Calculated properties

bare Si(100) p(2×2) surface with tilted dimers, C atom (bonded to H, 2 C and Hf; one of 5 alike) of intact adsorbed HfCp(NMe2)3, surface coverage 0.85 nm⁻² by HSE06 ΔSCF on r2SCAN+rVV10 geometries (remark: its lab check passed, but had no case like this; partly dissociated, with a bond stretched by over 18%; less sure, as electrons probably drifted into a level that the hole pulls down) => C 1s BE (vs. E_vac of the adsorbate-free surface, one-point calibration to experiment) 290.42 eV
clean Rh(111), C atom (bonded to O and S) of intact adsorbed COS, surface coverage 1.01 nm⁻² by RPBE ΔSCF on r2SCAN+rVV10 geometries (remark: its lab check passed, but had no case like this; at best metastable, as a reacted form is lower) => C 1s BE (vs. EF, one-point calibration to experiment) 286.43 eV
H-covered Ru(0001) (θ = 1 ML, fcc sites), C atom (in C9H24NO3Si, which has no bond to the surface; bonded to 2 H, C and Si) of reacted (3-aminopropyl)triethoxysilane (turned into C9H24NO3Si (with H from the slab, with no bond to the surface)), surface coverage 0.63 nm⁻² by PBEsol ΔSCF on r2SCAN+rVV10 geometries (remark: its lab check passed, but had no case like this; other products may be lower; the hole is probably overscreened in this small cell) => C 1s BE (vs. EF, one-point calibration to experiment) 285.02 eV
gaseous isobutane, C atom (bonded to H and 3 C), free molecule by RPBE ΔSCF on r2SCAN+rVV10 geometries => EB(C 1s) (E_vac = 0, calibrated to one experimental line) 290.63 eV, carbon 1s core-electron binding energy shift (ΔCEBE) from C bonded to 4 H in gaseous CH4 -0.21 eV
(0001) surface of β-Si3N4 with NH2 and NH coverages of 6.0 and 6.0 nm⁻², C atom (in C6H19HfN4; bonded to 3 H and N; one of 2 alike) of the adsorbed product of the step N-Hf(NEtMe)3* + N2H4 → N-Hf(NEtMe)2(NHNH2)* + HNEtMe (earlier: Hf(NEtMe)4 binds at N-H and loses NEtMe as HNEtMe), surface coverage 0.67 nm⁻² by r2SCAN ΔSCF on r2SCAN+rVV10 geometries (remark: its lab check passed, but had no case like this; the product may have lower forms) => C 1s BE (vs. E_vac of the adsorbate-free surface, one-point calibration to experiment) 289.37 eV
0.5 ML O(3-fold hollow)/Mo(110)-(2×1), C atom (bonded to 2 H, C and Zn, and to Mo of the surface) of intact adsorbed ZnEt2, surface coverage 0.89 nm⁻² by PBEsol ΔSCF on r2SCAN+rVV10 geometries (remark: its lab check passed, but had no case like this; at best metastable, as a reacted form is lower) => C 1s BE (vs. EF, one-point calibration to experiment) 283.47 eV
clean Cu(111), C atom (bonded to 3 H and In; one of 3 alike) of intact adsorbed InMe3, surface coverage 1.14 nm⁻² by PBEsol ΔSCF on r2SCAN+rVV10 geometries (remark: its lab check passed, but had no case like this; at best metastable, as a reacted form is lower) => C 1s BE (vs. EF, one-point calibration to experiment) 282.68 eV
amorphous SiO2 with 4.1 OH groups/nm², C atom (in a molecule with no bond to the surface; bonded to 3 H and C; C-C 1.52 Å) of intact adsorbed (2,4-dimethylpentadienyl)(ethylcyclopentadienyl)ruthenium, surface coverage 0.69 nm⁻² by r2SCAN ΔSCF on r2SCAN+rVV10 geometries (remark: its lab check passed, but had no case like this; one small patch, and a learned potential made the glass; the surface is metastable, as it has a lower form) => C 1s BE (vs. E_vac of the adsorbate-free surface, one-point calibration to experiment) 289.83 eV
bare (0001) surface of α-Al2O3, C atom (in C4H10AlO; bonded to 3 H and C; one of 2 alike) of reacted AlMe2(OiPr) (split into C4H10AlO (on Al and O) and CH3 (on Al)), surface coverage 0.73 nm⁻² by HSE06 ΔSCF on r2SCAN+rVV10 geometries (remark: its lab check passed, but had no case like this; other products may be lower) => C 1s BE (vs. E_vac of the adsorbate-free surface, one-point calibration to experiment) 290.10 eV
NiAl(110) (clean surface), C atom (bonded to O and Co, and to Ni of the surface; one of 2 alike) of intact adsorbed CoCp(CO)2, surface coverage 1.08 nm⁻² by PBEsol ΔSCF on r2SCAN+rVV10 geometries (remark: its lab check passed, but had no case like this) => C 1s BE (vs. EF, one-point calibration to experiment) 285.85 eV
hydroxylated wurtzite ZnO(0001) (5.6 bridging OH/nm²), C atom (in C2H5O; bonded to 3 H and C) of reacted EtOH (split into C2H5O (on Zn) and H (on O)), surface coverage 0.92 nm⁻² by PBEsol ΔSCF on r2SCAN+rVV10 geometries (remark: the slab has an unscreened polarization field; the slab's own field lowers the top's lines by roughly 0.2 eV against the substrate's; other products may be lower) => C 1s BE (vs. E_vac of the adsorbate-free surface, one-point calibration to experiment) 288.22 eV
clean m-ZrO2(-111), C atom (bonded to 3 H and Si; one of 3 alike) of intact adsorbed SiMe3Cl, surface coverage 0.75 nm⁻² by PBEsol ΔSCF on r2SCAN+rVV10 geometries (remark: its lab check passed, but had no case like this; at best metastable, as a reacted form is lower) => C 1s BE (vs. E_vac of the adsorbate-free surface, one-point calibration to experiment) 290.16 eV
hydroxylated hexagonal La2O3(0001) (10.0 OH/nm²), C atom (in C6H16HfN2; bonded to 3 H and C; one of 2 alike) of the adsorbed product of the step O-H* + O-Hf(NEtMe)3* → (O)2Hf(NEtMe)2* + HNEtMe (earlier: Hf(NEtMe)4 binds at O-H and loses NEtMe as HNEtMe), surface coverage 0.83 nm⁻² by PBEsol ΔSCF on r2SCAN+rVV10 geometries (remark: its lab check passed, but had no case like this; one of several forms of this termination; the surface is metastable, as it has a lower form; the product may have lower forms; a little less sure, as it converged slowly) => C 1s BE (vs. E_vac of the adsorbate-free surface, one-point calibration to experiment) 288.54 eV
TiN(100) (clean surface), C atom (bonded to 3 H and C; one of 3 alike) of intact adsorbed AlEt3, surface coverage 0.86 nm⁻² by r2SCAN ΔSCF on r2SCAN+rVV10 geometries (remark: its lab check passed, but had no case like this; the hole is probably overscreened in this small cell) => C 1s BE (vs. EF, one-point calibration to experiment) 285.70 eV
hydroxylated (-111) surface of monoclinic HfO2 with 2.3 terminal and 2.3 bridging OH groups per nm², C atom (in C4H13HfN2; bonded to 3 H and N; one of 4 alike) of the adsorbed product of the step O-Hf(NMe2)3* → O-HfH(NMe2)2* + MeN=CH2 (earlier: Hf(NMe2)4 binds at O-H and loses NMe2 as HNMe2), surface coverage 0.76 nm⁻² by PBEsol ΔSCF on r2SCAN+rVV10 geometries (remark: its lab check passed, but had no case like this; the product may have lower forms) => C 1s BE (vs. E_vac of the adsorbate-free surface, one-point calibration to experiment) 290.62 eV
gaseous trimethoxo(pentamethylcyclopentadienyl)titanium (Ti(C5Me5)(OMe)3), C atom (bonded to 3 C and Ti; one of 5 alike), free molecule by HSE06 ΔSCF on r2SCAN+rVV10 geometries => EB(C 1s) (E_vac = 0, calibrated to one experimental line) 289.73 eV, carbon 1s core-electron binding energy shift (ΔCEBE) from C bonded to 4 H in gaseous CH4 -1.11 eV
RuAl(110) (clean surface), C atom (bonded to 2 H and 2 C; one of 2 alike) of intact adsorbed (benzene)(1,3-cyclohexadiene)ruthenium, surface coverage 1.00 nm⁻² by PBEsol ΔSCF on r2SCAN+rVV10 geometries (remark: its lab check passed, but had no case like this; partly dissociated, with a bond stretched by over 18%; at best metastable, as a reacted form is lower; the hole is probably overscreened in this small cell; a charge-transfer final state, so the main line may lie higher) => C 1s BE (vs. EF, one-point calibration to experiment) 285.51 eV
gaseous 2,4-dimethyl-1,3-pentadiene (Hdmpd), C atom (bonded to 3 H and C; the lower in binding energy of 2 such; one of 2 alike), free molecule by PBEsol ΔSCF on r2SCAN+rVV10 geometries => EB(C 1s) (E_vac = 0, calibrated to one experimental line) 290.46 eV, carbon 1s core-electron binding energy shift (ΔCEBE) from C bonded to 4 H in gaseous CH4 -0.38 eV
Ir(111) surface with a 1/4 ML (2×2) oxygen overlayer in fcc hollow sites, C atom (bonded to 3 H and Si; C-Si 1.86 Å; one of 5 alike) of intact adsorbed SiMe3(NHSiMe3), surface coverage 0.98 nm⁻² by PBEsol ΔSCF on r2SCAN+rVV10 geometries (remark: its lab check passed, but had no case like this) => C 1s BE (vs. EF, one-point calibration to experiment) 283.52 eV
TiN(001)/a-SiO2/TiN(001) stack with 1.7 extra O atoms per nm², added C atom (bonded to 3 Si at 1.74 to 1.81 Å; 2.7 Å into the amorphous SiO2 from the electrode's outer plane) at C on O's site (2.7 Å into the amorphous SiO2 from the electrode's outer plane) in a stack by LAK ΔSCF on r2SCAN geometries (remark: atoms' shifts narrowly missed their lab check; one small model of the interface; atoms move off their sites; the oxide's binding energies are probably too high) => C 1s BE (vs. EF, calibrated to one measured line) 281.97 eV
gaseous 2,3-dimethyl-1,3-butadiene (dmbd), C atom (bonded to 3 H and C; one of 2 alike), free molecule by r2SCAN ΔSCF on r2SCAN+rVV10 geometries => EB(C 1s) (E_vac = 0, calibrated to one experimental line) 290.62 eV, carbon 1s core-electron binding energy shift (ΔCEBE) from C bonded to 4 H in gaseous CH4 -0.22 eV, ΔBE_initial(C 1s) vs. C bonded to 4 H in CH4(g) 0.40 eV, C 1s core-level shift minus its initial-state part, relative to C bonded to 4 H in gas-phase CH4 -0.62 eV
gaseous butane, C atom (bonded to 2 H and 2 C; one of 2 alike), free molecule by RPBE ΔSCF on r2SCAN+rVV10 geometries => EB(C 1s) (E_vac = 0, calibrated to one experimental line) 290.45 eV, carbon 1s core-electron binding energy shift (ΔCEBE) from C bonded to 4 H in gaseous CH4 -0.39 eV
OH/H-terminated Si0.5Ge0.5(100) (OH on Si and H on Ge of each dimer, alternating sides along the row), C atom (in C5H8O2; bonded to O and 2 C, and to Ge of the surface) of reacted acetylacetone (enol) (inserted into a surface Ge-Si bond), surface coverage 0.82 nm⁻² by PBEsol ΔSCF on r2SCAN+rVV10 geometries (remark: one random arrangement of the alloy; other products may be lower) => C 1s BE (vs. E_vac of the adsorbate-free surface, one-point calibration to experiment) 290.54 eV